DFT results

## Ni2Au2Se5 (space group P2/m)
r²SCAN+rVV10 results
calculated E_gap: 0.0 eV